amorphous indium-gallium oxide (1:2 In:Ga), Ga atom (bonded to 4 O at 1.84 to 1.88 Å), defect-free, melt-quenched sample 1 | LAK on r²SCAN geometries (remark: such values missed their lab check; a learned potential made the glass) | quadrupole coupling C_Q of ⁷¹Ga: -16.1 MHz
Ni(acac)2 adsorbed on Al/Ni-terminated NiAl(110) precovered with 21.9 Ni per nm², 1.64 nm² cell, acac: acetylacetonate | RPBE//rev-vdW-DF2 (remark: the same calculation in rev-vdW-DF2 missed its lab check on clean surfaces; the program warned about an electronic state; it binds differently on the clean surface) | change in adsorption energy from the clean surface (positive if weaker): -0.41 eV
the gas-phase ion-pair formation e⁻ + SeH → Se⁺ + H⁻ + e⁻ | r²SCAN-D4//ωB97X-D3(BJ) (remark: not checked against measurements) | thermochemical threshold energy at 0 K: 12.36 eV
gas-phase reaction GeH3(SMe) → GeH3 + SMe | a collision-limit estimate on ωB97M-V//PBE0-D3(BJ) (remark: not checked against measurements) | log10 of an upper bound on the high-pressure rate constant in s⁻¹ (200 °C): -15.7 | log10 of an upper bound on the high-pressure rate constant in s⁻¹ (300 °C): -9.9 | log10 of an upper bound on the high-pressure rate constant in s⁻¹ (400 °C): -5.8
Si(111)–CH3 at 100% coverage of the Si atop sites, band of the symmetric C-H stretch of CH3 bonded to Si (9 modes per cell), 1.2 nm² surface cell | r²SCAN+rVV10 (remark: not checked against measurements; this method's intensities are noisy on Si and Ge, and weak ones by twofold or more) | infrared intensity (per cell, field normal to the surface): 42 km/mol
SiHF2 adsorbate on Ru/Si-terminated RuSi(110) in the CsCl structure | r²SCAN+rVV10//rev-vdW-DF2 (remark: the same calculation in rev-vdW-DF2 missed its lab check) | formation energy (against HF(g), SiH4(g) and H2(g)): -4.11 eV
amorphous In-Ga-Zn oxide (In:Ga:Zn = 10:1:1), O atom (neighbours Ga at 1.88 Å (which has 4 O), In at 2.14 Å (5 O), In at 2.40 Å (6 O)), defect-free, quenched sample 4, 1 eV broadening, energy scale calibrated to ZnO's measured peak | r²SCAN with a full core hole (remark: not checked against measurements; a learned potential made the glass) | peak cross-section of the O K-edge absorption (the only peak): 1.17 Mb
amorphous Ta2O5 with 4.7 OH/nm², tetrakis(dimethylamido)hafnium adsorbed on a full inhibitor layer of butylphosphonic acid (bound by BuPO3H2 + OH* → PC4H10O3* + H2O; 4.7 per nm²), surface cell area 1.27 nm² | r²SCAN+rVV10 (remark: one patch of a glass that a learned potential made; the slab has a lower form) | shortest distance from the molecule's Hf to an inhibitor's H: 3.17 Å | height of the precursor's Hf above the undisturbed layer's top heavy atom: 2.0 Å | net Bader charge of the adsorbed molecule: 0.03 e
alpha-Al2O3, complex of a magnesium atom occupying an aluminum lattice site and a missing oxygen atom, charge 0, spin 1/2, about C1 symmetry, nucleus: O with 4 Al at 1.85 to 2.00 Å, 1.96 Å from the atom with the most spin | PBEsol on HSE06 geometries | isotropic ¹⁷O hyperfine coupling a: -34.5 MHz | axial ¹⁷O hyperfine coupling b (A∥ = a + 2b): -5.44 MHz | quadrupole coupling eQVzz/h of ¹⁷O: 2.65 MHz | net spin on the atom (in its Voronoi cell): 0.038 electrons
adsorbate-free Cu(111), surface Cu atom (bonded to 9 Cu, and to Cl of the adsorbate; level with the adsorbate-free surface's top heavy atom; one of 4 alike) beside reacted POCl3 (split into Cl2OP (on Cu) and Cl (on Cu)), adsorbed at an areal density of 1.14/nm² | PBEsol ΔSCF on r²SCAN+rVV10 geometries (remark: its lab check passed, but had no case like this; other products may be lower) | core-level Cu 2p3/2 binding energy (from the Fermi level, calibrated to one measured line): 932.60 eV | core-level Cu 2p3/2 binding-energy shift (relative to the substrate's own line): -0.21 eV
amorphous indium-gallium oxide (2:1 In:Ga), O atom (bonded to 2 In and 1 Ga; 2.68 Å from the defect) at interstitial H (charge -1; as H on metal; nearest metals In at 1.8 Å, In at 2.2 Å, Ga at 2.3 Å, In at 2.6 Å and Ga at 3.5 Å) | r2SCAN (remark: such values missed their lab check; a learned potential made the glass; usually not the lowest form at this charge) | quadrupole coupling C_Q of ¹⁷O: 5.73 MHz | field-gradient asymmetry η: 0.71
rock-salt AlN co-doped with 25 at.% Mg and 25 at.% Ti (cation basis), stress-free, Al24Mg12Ti12N48 SQS supercell, one configuration | r2SCAN (remark: the same calculation in r2SCAN+rVV10 missed its lab check) | energy relative to the wurtzite phase: 53.5 meV per formula unit